Computed values

- Au3In8Pd2 [Cmmm]: LDA volume per atom 20.9 Å^3/atom